Q: What does r2SCAN-D4/SMD//B3LYP-D4 with no outer waters give for the aqueous equilibrium [Ga(H2O)6]³⁺ + CH4N2O ⇌ [Ga(CH4N2O)(H2O)5]³⁺ + H2O (ligand, in any protonation state: urea) (remark: the same calculation in ωB97M-V/SMD missed its lab check; the method's mean absolute error on like measurements is 8.8 log units)?
A: The log10 of the stability constant at 25 °C is 2.8.